Calculated properties

Calculations on thermal ALD of Rh on Rh(100) from RhCp(CO)2, then H2 (doses: 10 Pa for 2 s then 100 Pa for 10 s, with 5 s purges) with a mean-field microkinetic model on rev-vdW-DF2 (worse than guessing on published processes) (remark: this model missed its lab check; the precursor already loosens a ligand as it lands; the model has no sink for the precursor's carbon, so any that stays limits growth; self-limited growth, with solid C favoured) yield a net Rh loading per cycle at T = 200 °C of 0.36 atoms/nm² and a net Rh loading per cycle at T = 300 °C of 1.9 atoms/nm².